With r²SCAN+rVV10, we obtain for Nb₈Fe (Fmmm) (pressure: 4 GPa) a density of states within about 0.2 eV of the Fermi level of 0.937 states/eV per atom. With DFT (r2SCAN), we obtain for Rb2TcF6 (P-3m1) an energy of formation of -2.65 eV per atom.